Simulation summary

HSE06 predicts that Al2Co2Ti in R3m, no. 160 (remark: doubtful: it includes the strain energy of another functional's geometry) has a ΔE_f of -0.13 eV/atom.
SG4 predicts that the neutral point defect V_Al in AlCuLaSi2 in I-4m2, no. 119 (25-atom cell, from the pure elements) (remark: doubtful: it includes the strain energy of another functional's geometry) has an energy of formation of 0.93 eV.
PET-OMat-S (machine-learned potential) gives Ca3HfN6Zr2 in C2/m, no. 12 a mean atomic volume of 13.3 Å³/atom.
r2SCAN predicts that Ca3GeSiSr in Pm, no. 6 has a ΔE_f of -0.63 eV/atom.
PBEsol gives GeTiV(001) surface in I4/mmm, no. 139 (6.9 Å film) a surface formation energy of 1.78 J/m².
HSE06 gives KO6Pb2Ru in P21/c, no. 14 an average DOS within approximately ±0.4 eV of the Fermi level of 0.138 states/eV per atom, a spin polarisation near the Fermi level of -33.13 % and a max. atomic spin moment m_s of 1.487 μB.
PET-OMat-S (machine-learned potential) predicts that MnCo5Ga2 in I4/mmm has an elastic tensor component C44 of 114.5 GPa, a Hill-averaged Poisson ratio of 0.303, an isotropic aggregate V_P of 5.460 km s⁻¹, a transverse wave speed c_T in a polycrystalline solid of 2.904 km s⁻¹ and a θ_D from elastic constants of 425.0 K.
PBEsol predicts that K substituting for Ba in Ba2AuAg3Sn4 in C222 (1 in 6) has a ΔE_sub of 1.72 eV.
r2SCAN predicts that Hf substituting for Al in AlN in F-43m (6.25% Hf) (remark: doubtful) has a net μ_spin per cell of 0.219 μB and a max. atomic spin moment m_s of 0.013 μB.
SCAN+rVV10 predicts that the point defect Hf_Sc in CsCl-type CoSc (1 in 16) (remark: doubtful: the moment doesn't fit the electron count, so bands are partly filled on this k-mesh) has a net μ_spin per cell of 6.783 μB and a max. atomic spin moment m_s of 1.141 μB.
HSE06 predicts that the point defect In_Al in AlSi2Ta5 in Fmmm, no. 69 (1 in 4) has a ΔE_sub of 1.39 eV.
PBEsol predicts that Ca3ZrPd4 in P4/mmm (remark: without LO-TO splitting) has a highest-frequency Γ mode without LO–TO splitting of 218 1/cm.